Calculated properties

compound	space group	system	method	remark	result
the reaction CH3CH2OH* → CH2CH2OH* + H* on Ru(0001) precovered with 9.8 CO per nm²	-	1.02 nm² cell	optB88-vdW//rev-vdW-DF2	the same calculation in rev-vdW-DF2 missed its lab check on clean surfaces' barriers; any barrier to entering the layer is left out	energy of the transition state relative to the gas-phase reactant 0.07 eV
AlP	F-43m	(111) surface, 19.0 Å slab, with a stepped cut in a cell of 7.74 × 7.74 Å at 60°	r2SCAN meta-GGA	may depend on the slab's thickness; may be a surface state	depth of the highest filled level below the vacuum level (the lower of its 2 distinct values) 4.68 eV; depth of the highest filled level below the vacuum level (the higher of its 2 distinct values) 4.98 eV
4H-SiC	-	Ag at an interstitial site, 4H polytype, charge +1, atom: Si with 4 C at 1.80 to 2.07 Å and 1 Ag at 2.26 Å, 2.3 Å from the defect	r2SCAN ΔSCF	such values missed their lab check; the frozen core may make Si's shifts 10 to 20% too large	core-level Si 2p binding-energy shift (relative to the same site in the perfect crystal) 0.75 eV; core-level Si 2p binding-energy shift (relative to the mean over Si's sites in the perfect crystal) 0.77 eV; initial-state part of the Si 2p shift (relative to the same site in the perfect crystal) 0.91 eV; final-state (screening) part of the Si 2p shift (relative to the same site in the perfect crystal) -0.16 eV
amorphous indium gallium zinc oxide with an atomic ratio of In:Ga:Zn = 10:1:1	-	O atom (bonded to 3 In and 1 Zn; 2.88 Å from the defect) at interstitial H (charge -1; as H on metal; nearest metals In at 1.7 Å, Zn at 2.2 Å, Ga at 3.0 Å, In at 3.1 Å and In at 3.5 Å)	HSE06 on r2SCAN geometries	such values missed their lab check; a learned potential made the glass; usually not the lowest form at this charge; includes a lasting rearrangement of the glass	quadrupole coupling C_Q of ¹⁷O 2.53 MHz
AlH2(hfac) adsorbed on Al/Cu-terminated η2-CuAl(001) (axes b < c < a)	-	hfac: hexafluoroacetylacetonate	rev-vdW-DF2	-	zero-point energy change on adsorption -0.02 eV; net Bader charge on the adsorbate -1.99 e; work function change on adsorption (one adsorbate per 1.48 nm²) 0.68 eV; highest harmonic wavenumber of the adsorbate 3105 cm-1
bare wurtzite ZnO(10-10)	-	reaction SiH2Cl2 → SiH2Cl* + Cl* (dissociative adsorption), 1.34 nm² surface cell	HSE06-D3(BJ)//r2SCAN+rVV10	not checked against measurements; the path is probably at a poor site	reaction energy (from the separated reactants to the product) -2.58 eV
monoclinic BiSbTe3	No. 10	Y-for-Sb substitution, ordered alloy, chemical potentials referenced to the elemental phases	rev-vdW-DF2 with HSE06 band edges	an unsure finite-size correction; not checked against measurements	formation energy with Fermi level in mid gap -3.07 eV; most stable charge with Fermi level in mid gap 0.00 e
Cu2O	Pn-3m	Cl on O's site next to Na on Cu's site, charge +1	r2SCAN meta-GGA	such values missed their lab check	initial-state O 1s binding-energy shift from the perfect crystal (one atom 2.4 Å from the defect's centre) -0.55 eV; initial-state O 1s binding-energy shift from the perfect crystal (one atom 2.9 Å from the defect's centre) 0.42 eV; initial-state O 1s binding-energy shift from the perfect crystal (one atom 3.2 Å from the defect's centre) 0.34 eV
hydroxylated α-cristobalite SiO2(101) (single silanols, 4.9 OH/nm²)	-	N atom (in C8H14HfNO; bonded to 2 C and Hf) of the adsorbed product of the step O-Hf(C5H5)(NMe2)2* + MeOH → O-Hf(C5H5)(NMe2)(OMe)* + HNMe2 (earlier: HfCp(NMe2)3 binds at O-H and loses NMe2 as HNMe2), adsorbate coverage of 0.61 per nm²	HSE06 ΔSCF on r2SCAN+rVV10 geometries	not checked against measurements; the product may have lower forms	core-level N 1s binding-energy shift (relative to N bonded to 2 C and Hf in gaseous HfCp(NMe2)3, a mean over 3 such atoms) 0.34 eV
bond-breaking step Rh(CH2CHCH2)(CO)2* → Rh(CH2CHCH)(CO)2* + hydrogen adatom on rhodium (111) with a preadsorbed CO density of 7.9 nm⁻²	-	1.01 nm² surface supercell	r2SCAN+rVV10//rev-vdW-DF2	the same calculation in rev-vdW-DF2 missed its lab check on clean surfaces' barriers; the barrier may be too high, as the path starts above the reactants' lowest state; the layer rearranges into a higher form than its reference, and a lower one may exist; the slab's lower magnetic state isn't used	activation barrier from the adsorbed reactant 1.14 eV; energy of the transition state relative to the gas-phase reactant -1.69 eV; energy of the transition state less that on the clean surface, both relative to the gas 1.52 eV
S-substituted In2O3 (Ia-3, 1.04% of O atoms replaced, dopant density 4.8×10²⁰ cm⁻³)	-	periodically repeated neutral dopants, lattice constants fixed at the undoped r2SCAN values, no SOC	TASK on r2SCAN geometries	not checked against measurements	shift on doping of the lowest level into which the valence band edge splits -0.017 eV; spectral weight of the lowest level into which the valence band edge splits 86 %; shift on doping of the second-lowest level into which the valence band edge splits 0.039 eV; spectral weight of the second-lowest level into which the valence band edge splits 8 %
wurtzite AlN	P63mc	C on N's site next to Sc on Al's site, in its lowest form at each charge	r2SCAN meta-GGA	not checked against measurements	relaxation volume (charge +3, Fermi level at the valence band top) 14.8 Å³; relaxation volume (charge +3, Fermi level at the conduction band bottom) 35.1 Å³; slope of the formation energy with tensile biaxial strain in the (001) plane (charge +3, Fermi level at the valence band top) -118 meV/%; slope of the formation energy with tensile strain under uniaxial stress along [100] (charge +3, Fermi level at the valence band top, minimum over orientations) -64 meV/%; slope of the formation energy with tensile strain under uniaxial stress along [100] (charge +3, Fermi level at the valence band top, maximum over orientations) -10 meV/%
reaction Co(EtCp)2(g) + 2 SiH3N(CH3)2(g) → CoSi2(s) + 2 cyclo[C(CCH2)CHCHCHCH](g) + 2 CH3NCH2(g) + 7 H2(g)	-	-	r2SCAN+rVV10//rev-vdW-DF2	this method missed its lab check, putting depositions too far uphill	electronic reaction energy 8.16 eV; reaction free energy with each gas at 1 bar (200 °C) 1.95 eV; reaction free energy with each gas at 1 bar (300 °C) 0.91 eV; reaction free energy with each gas at 1 bar (400 °C) -0.14 eV
monoclinic HfO2	P21/c	C on O's site next to Nb on Hf's site, charge +2, spin 1/2, on the O site with 3 Hf at a mean 2.08 Å, about C1 symmetry, nucleus: Nb with 6 O at 1.99 to 2.19 Å and 1 C at 2.02 Å, part of the defect, 2.02 Å from the atom with the most spin	PBEsol on HSE06 geometries	transition-metal guests' couplings missed their lab check; the orbital term is left out, and may be large	axial ⁹³Nb hyperfine coupling b (A∥ = a + 2b) -15.8 MHz
gaseous MgCp(SiMe3)	-	name: (cyclopentadienyl)(trimethylsilyl)magnesium	binary-encounter-Bethe (BEB) theory on Hartree-Fock orbitals with an ωB97M-V threshold	not checked against measurements	total electron-impact ionization cross section at 10 eV 1.10 Å²; total electron-impact ionization cross section at 12 eV 2.68 Å²; total electron-impact ionization cross section at 15 eV 5.28 Å²; total electron-impact ionization cross section at 20 eV 11.2 Å²; total electron-impact ionization cross section at 30 eV 19.2 Å²; total electron-impact ionization cross section at 50 eV 25.3 Å²
indium zinc oxide (amorphous, 1 In per 2 Zn)	-	In atom (with a share of the trapped electrons; neighbours O at 2.06, 2.18 and 2.23 Å; nearest metal Zn at 2.64 Å; 1.6 Å from the defect) at an O vacancy with one H 4.2 Å away (charge -1; as H on metal; the missing O was bonded to 2 In and 2 Zn; the metals nearest to the vacant site are In at 1.6 Å, Zn at 2.0 Å, Zn at 2.5 Å, In at 3.1 Å and Zn at 3.3 Å)	LAK ΔSCF on r2SCAN geometries	not checked against measurements; a learned potential made the glass; it may ionize in a larger cell; metals trap two of the electrons, and in HSE06 such forms are almost never as stable as charge +1; without the cell's charged background, about 0.2 eV higher per unit of positive charge	core-level In 3d binding-energy shift (relative to its element's mean in the defect-free film) -0.48 eV
zinc-blende Ge0.5Si0.5	-	O-for-Ge substitution, q=-1, 1 unpaired electron, O off its site, interstitial-plus-vacancy-like, ordered cell, phonon–free-carrier scattering off, defect density 1×10²⁰ cm⁻³	PBEsol (partly with r2SCAN force constants) + T-matrix and Boltzmann transport	the same calculation in r2SCAN missed its lab check on dopants that give free carriers; leaves out scattering by the defect's spin or reorientation; from a small supercell, whose images affect the defect strongly; the real, disordered material conducts heat much less well; rough, as an atom is too loosely held to be harmonic; the force constants are rough	mean phonon-defect scattering rate from the force-constant change alone (0.5 THz) 0.15 ns⁻¹; mean phonon-defect scattering rate from the force-constant change alone (1 THz) 3.3 ns⁻¹; mean phonon-defect scattering rate from the force-constant change alone (1.5 THz) 110 ns⁻¹; mean phonon-defect scattering rate from the force-constant change alone (2 THz) 170 ns⁻¹; mean phonon-defect scattering rate from the force-constant change alone (3 THz) 110 ns⁻¹; mean phonon-defect scattering rate from the force-constant change alone (4 THz) 110 ns⁻¹
amorphous InGaZnO4 of low density (4.75 g/cm³)	-	Ga atom (neighbours O at 1.85, 1.88, 1.90 and 1.92 Å; H at 1.91 Å; nearest metal Ga at 3.02 Å; 1.91 Å from the defect) at an O vacancy with one H 4.1 Å away (charge 0; as H on metal; the missing O was bonded to 1 In and 2 Ga; the metals nearest to the vacant site are In at 1.7 Å, Ga at 2.3 Å, Zn at 2.3 Å, Zn at 3.8 Å and Ga at 3.8 Å)	r2SCAN meta-GGA	a learned potential made the glass; this form is never the stable one in HSE06	net s spin on the atom (in its PAW sphere) 0.003 electrons; net p spin on the atom (in its PAW sphere) 0.004 electrons; net d spin on the atom (in its PAW sphere) 0.002 electrons
cubic Y2O3	No. 206	Sb-for-Y substitution, Y site surrounded by 6 O atoms averaging 2.28 Å away, m_tot(q = 0) = 0 μB, m_tot(q = -1) = 1 μB, q = -1 not in its ground-state configuration	HSE06 hybrid DFT	one charge is never the lowest (negative U); the carrier changes its orbital on the way; from an extrapolated curve; such barriers missed their lab check, and real ones can be far lower	classical capture barrier from the configuration-coordinate curves (electron capture at charge 0) 0.16 eV; Marcus capture barrier (electron capture at charge 0) 0.14 eV
aqueous [Cu(H2P2O7)(H2O)2]⁻	-	seesaw, singlet, ligand bound by 2 phosphoryl O, protonated at phosphoryl O ×2; ligand, in any protonation state: pyrophosphate	ωB97M-V/SMD//B3LYP-D4 with 12 explicit outer waters	-	total intrinsic atomic orbital charge on the outer waters -0.11 e
indium zinc oxide (amorphous, 1 In per 5 Zn)	-	O atom (bonded to 4 Zn; 4.00 Å from the defect) at interstitial H (charge -1; as H on metal; nearest metals Zn at 1.7 Å, Zn at 1.7 Å, Zn at 1.9 Å, Zn at 3.1 Å and Zn at 3.2 Å)	LAK on r2SCAN geometries	such values missed their lab check; a learned potential made the glass; usually not the lowest form at this charge	quadrupole coupling C_Q of ¹⁷O 1.08 MHz
amorphous indium gallium zinc oxide with an atomic ratio of In:Ga:Zn = 2:1:2	-	O atom (neighbours Ga at 1.83 Å (which has 4 O), Zn at 1.97 Å (3 O), In at 2.13 Å (4 O); 2.75 Å from the defect) at an O vacancy (charge 0; the missing O was bonded to 2 In and 1 Zn; nearest metals In at 1.7 Å, In at 1.9 Å, Zn at 2.0 Å, Zn at 2.9 Å and Ga at 3.6 Å)	r2SCAN ΔSCF	not checked against measurements; a learned potential made the glass	core-level O 1s binding-energy shift (relative to its element's mean in the defect-free film) -0.21 eV
cubic Ir	No. 225	F-O pair (F off-centre on a vacant Ir site and O off-centre on a vacant Ir site), supercell of 108 sites, F and O 4.32 Å apart on sites 4.72 Å apart, no host atom adjacent to both, 3 Ir around F, 3 Ir around O	r2SCAN meta-GGA	-	change in the relaxation volume on pairing 0.0 Å³; largest displacement of a host atom 0.15 Å; Bader charge of F -0.65 e; shortest F-Ir distance 2.29 Å; displacement of F off the lattice site 0.57 Å; Bader charge of O -0.80 e
elementary step SiHCl3* → SiCl3* + H* over Ni/Si-terminated NiSi(111) with 7.8 Ni adatoms per nm²	-	1.16 nm² surface supercell	r2SCAN+rVV10//rev-vdW-DF2	the same calculation in rev-vdW-DF2 missed its lab check on clean surfaces' barriers; no saddle, as the path falls straight to the products	energy of the proposed path's top relative to the gas-phase reactant -1.83 eV